Simulation summary

Task: estimate the vdW-DF-cx result for InP (+3.6% shear strain between [001] and [110]).
Answer: lowest Γ-point phonon frequency excluding acoustic modes (imaginary reported as negative) 294.6 cm-1

Q: What does PBEsol give for triclinic Zn2AgI5 in No. 1 (at 4.5 GPa)?
A: The lowest Γ-point phonon frequency excluding acoustic modes (imaginary reported as negative) is 33.46 cm-1, the orientationally averaged electronic relative permittivity εr,∞ is 6.449 and the orientationally averaged refractive index in the long-wavelength limit is 2.539.

Task: estimate the HSE06 result for HfTiMnRh in P4mm.
Answer: lowest Γ-point phonon frequency excluding acoustic modes (imaginary reported as negative) 121.3 cm-1

Q: What does MACE-MPA-0 (machine-learned potential) give for tetragonal CdNaPSe4 in No. 82 (remark: doubtful: it relaxed to a cell whose proportions differ from the given one's by over 8%)?
A: The lowest Γ-point phonon frequency excluding acoustic modes (imaginary reported as negative) is 27.18 cm-1.

Q: What does HSE06 give for tetragonal AlGa2InSb4 in No. 111 (-1% biaxial strain in the (001) plane)?
A: The lowest Γ-point phonon frequency excluding acoustic modes (imaginary reported as negative) is 49.30 cm-1.

Task: estimate the r²SCAN result for tetragonal Pd5CuTi2 in No. 139 (-3.6% biaxial strain in the (001) plane).
Answer: lowest Γ-point phonon frequency excluding acoustic modes (imaginary reported as negative) 81.51 cm-1

Task: estimate the PBEsol result for tetragonal Au2KSbSe4 in No. 121 (on the lattice of KAg2SbSe4).
Answer: lowest Γ-point phonon frequency excluding acoustic modes (imaginary reported as negative) -47.05 cm-1

Task: estimate the PBEsol result for triclinic SiGeN2O in No. 1.
Answer: lowest Γ-point phonon frequency excluding acoustic modes (imaginary reported as negative) 142.0 cm-1